Computed values

When iron cluster (n = 3) on a bare GaAs(110) substrate (minimum-energy configuration found, non-reacted with the surface) is calculated with rev-vdW-DF2 (remark: the same calculation in r2SCAN+rVV10 missed its lab check; an atom lies within the surface; rests on an intact structure that is metastable against reacting with the surface), the binding energy per atom against isolated adatoms (positive if bound) is 0.46 eV, the energy to detach one atom as an isolated adatom is 0.63 eV, the energy per atom relative to the bulk metal is 1.67 eV and the binding energy per atom against free atoms (positive if bound) is 3.36 eV.

When a 3-atom Mg nanocluster on a bare rutile TiO2(110) support (minimum-energy configuration found, non-reacted with the surface) is calculated with rev-vdW-DF2 (remark: the same calculation in r2SCAN+rVV10 missed its lab check; depends on the slab's thickness), the binding energy per atom against isolated adatoms (positive if bound) is -0.12 eV, the energy to detach one atom as an isolated adatom is -0.47 eV, the energy per atom relative to the bulk metal is -0.68 eV and the binding energy per atom against free atoms (positive if bound) is 2.05 eV.

When a cluster of 2 indium atoms on a (0001)-oriented 4H-SiC substrate passivated with one H per uppermost Si atom (minimum-energy configuration found, non-reacted with the surface) is calculated with rev-vdW-DF2 (remark: the same calculation in r2SCAN+rVV10 missed its lab check), the binding energy per atom against isolated adatoms (positive if bound) is 0.51 eV, the energy to detach one atom as an isolated adatom is 1.02 eV and the binding energy per atom against free atoms (positive if bound) is 0.92 eV.

We ran rev-vdW-DF2 on a 3-atom Ti cluster on the bare, p(2×2)-reconstructed Si(100) surface with buckled dimers (minimum-energy configuration found, non-reacted with the surface) (remark: the same calculation in r2SCAN+rVV10 missed its lab check; may include a change of the surface itself; an atom lies within the surface; the intact adatom is only metastable; rests on an intact structure that is metastable against reacting with the surface; the flat form isn't level) and found that its binding energy per atom against isolated adatoms (positive if bound) is -0.20 eV and its energy to detach one atom as an isolated adatom is 0.40 eV.

We ran rev-vdW-DF2 on Zn_3/α-cristobalite SiO2(101), F coverage 4.9 per nm² (minimum-energy configuration found, non-reacted with the surface) (remark: the same calculation in r2SCAN+rVV10 missed its lab check; the flat form isn't level) and found that its binding energy per atom against isolated adatoms (positive if bound) is 0.03 eV, its energy to detach one atom as an isolated adatom is 0.08 eV, its energy per atom relative to the bulk metal is 0.96 eV and its binding energy per atom against free atoms (positive if bound) is 0.14 eV.

We ran r2SCAN+rVV10 on a 4-atom Re cluster on bare TiC(100) (lowest form found, unreacted with the surface) (remark: this method missed its lab check) and found that its binding energy per atom against isolated adatoms (positive if bound) is 1.46 eV, its energy to detach one atom as an isolated adatom is 3.59 eV, its energy per atom relative to the bulk metal is 1.87 eV, its binding energy per atom against free atoms (positive if bound) is 6.09 eV and its energy to split into adsorbed clusters of 2 and 2 atoms is 4.57 eV.

We ran rev-vdW-DF2 on a 5-atom W cluster on clean h-La2O3(0001) (minimum-energy configuration found, non-reacted with the surface) (remark: the same calculation in r2SCAN+rVV10 missed its lab check) and found that its binding energy per atom against isolated adatoms (positive if bound) is 2.89 eV, its energy to detach one atom as an isolated adatom is 4.02 eV, its energy per atom relative to the bulk metal is 2.96 eV, its binding energy per atom against free atoms (positive if bound) is 5.77 eV and its energy to split into adsorbed clusters of 3 and 2 atoms is 4.57 eV.

We ran PBEsol on a 4-atom rhenium nucleus on clean θ-TaN(0001) (Ta-terminated) (minimum-energy configuration found, non-reacted with the surface) (remark: the same calculation in r2SCAN+rVV10 missed its lab check) and found that its binding energy per atom against isolated adatoms (positive if bound) is 0.24 eV, its energy to detach one atom as an isolated adatom is 0.73 eV, its energy per atom relative to the bulk metal is 0.92 eV, its binding energy per atom against free atoms (positive if bound) is 7.87 eV and its energy to split into adsorbed clusters of 2 and 2 atoms is 1.10 eV.

We ran HSE06+D3(BJ)//r2SCAN+rVV10 on platinum cluster (n = 2) on a bare InP(110) substrate (putative ground state, reactive adsorption included) (remark: the same calculation in r2SCAN+rVV10 missed its lab check; an atom lies within the surface; may include a change of the surface itself; it reacts with the surface, and a lower structure may well be missing) and found that its binding energy per atom against isolated adatoms (positive if bound) is 0.18 eV.

We ran RPBE on a 4-atom Pt cluster on bare RuO2(110) (lowest form found, unreacted with the surface) (remark: the same calculation in r2SCAN+rVV10 missed its lab check; the slab's magnetism may be an artefact) and found that its binding energy per atom against isolated adatoms (positive if bound) is 1.01 eV, its energy to detach one atom as an isolated adatom is 1.70 eV, its energy per atom relative to the bulk metal is 1.21 eV, its binding energy per atom against free atoms (positive if bound) is 3.61 eV and its energy to split into adsorbed clusters of 2 and 2 atoms is 1.56 eV.

When a cluster of 6 Sn atoms on the clean β-Si3N4(0001) surface (minimum-energy configuration found, non-reacted with the surface) is calculated with PBEsol (remark: the same calculation in r2SCAN+rVV10 missed its lab check; the surface is metastable, as it has a lower form), the binding energy per atom against isolated adatoms (positive if bound) is 0.47 eV, the energy to detach one atom as an isolated adatom is 0.80 eV, the energy to split into adsorbed clusters of 4 and 2 atoms is 0.86 eV and the energy to split into adsorbed clusters of 3 and 3 atoms is 0.48 eV.

When a supported 3-atom Pt cluster on adsorbate-free C54-TiSi2(001) (putative ground state, reactive adsorption included) is calculated with RPBE (remark: the same calculation in r2SCAN+rVV10 missed its lab check; may include a change of the surface itself; it reacts with the surface, and a lower structure may well be missing; the thin slab distorts; the surface is metastable, as it has a lower form), the binding energy per atom against isolated adatoms (positive if bound) is 0.22 eV, the energy per atom relative to the bulk metal is -1.16 eV and the binding energy per atom against free atoms (positive if bound) is 5.99 eV.